Simulation summary

Crystal, Space group, Case, Method, Remark, Result
one excess Tl atom in methyl-terminated silicate glass (SiCOH) having 2 methyl groups per 3 Si atoms, -, "q = +2, ensemble mean over amorphous models, lowest-energy site in each", DFT (r2SCAN), this method missed its lab check; the glass is a bond-switching model; charge or spin leaves the guest in some cells, shortest Tl–X distance (X = any atom) 2.75 Å
pristine Pt(111), -, "reaction MoO2Cl2 → MoO2Cl* + Cl*, 1.07 nm² surface unit cell", r²SCAN+rVV10, not checked against measurements; its electronic state is in doubt, reaction energy from the separated reactants to the adsorbed products -1.91 eV
MoHO2I + H → MoO2I + H2 reaction with all species adsorbed on Mo(110), -, -, r²SCAN+rVV10//rev-vdW-DF2, this method puts whole depositions too far uphill; a bond is so stretched that an adsorbate may be little more than its pieces, "reaction energy relative to isolated adsorbed species, without coadsorbate interactions 0.89 eV"
amorphous oxide with a metal composition of In:Ga:Zn = 1:3:2, -, "Ga atom (bonded to 4 O at 1.81 to 1.90 Å) (the higher in coupling of 2 such), defect-free, melt-quenched sample 7", LAK on r²SCAN geometries, such values missed their lab check; a learned potential made the glass, ⁷¹Ga quadrupolar coupling constant C_Q 19.7 MHz
β-Si3N4, P63/m, "interstitial Rh, net spin 1 μB at charge +2 and 2 μB at charge +1", DD-r²SCAN + one-dimensional multiphonon theory with HSE06 coupling, "a lower electronic state was found; other routes probably dominate; such values missed their lab check badly, and real capture can be far faster", "direct multiphonon hole capture cross-section at 300 K, charge state +1 1.8e-21 cm²"
TiSi2, #70, "freestanding [010]-oriented nanowire, 0.57 nm in diameter,, axes chosen so that a < b < c, 15-atom Ti5Si10 repeat unit, axial transport at 300 K", RPBE on rescaled r²SCAN geometries, "not checked against measurements; partly reconstructed from the ideal cut; gapped, so only thermal carriers conduct and the value is very unsure", ballistic conductance 0.0216 G₀; Sharvin conductance per unit area 0.0065 ×10¹⁵ S/m²; Sharvin conductance per unit area relative to the bulk value 0.0110; ratio of electrical conductivity to that of the bulk for a common constant relaxation time 0.0026
otherwise H-covered Ge(110), -, "reaction SnH3* → SnH* + H2(g) (elimination from an adsorbed fragment; the group's H leaves with one of its own H atoms) at two bonded surface atoms (Ge-SnH3 and Ge-H), 1.36 nm² cell", HSE06-D3(BJ)//r²SCAN+rVV10, not checked against measurements; a higher saddle may lie on the way; the surface rearranged as it relaxed, Ea 1.51 eV; reverse activation energy from the adsorbed products 1.11 eV
GaH3 + CO dissociation channel of the isolated GaH3(CO) molecule, -, -, CCSD(T)//ωB97X-D3(BJ), not checked against measurements, bond dissociation energy D_0 0.28 eV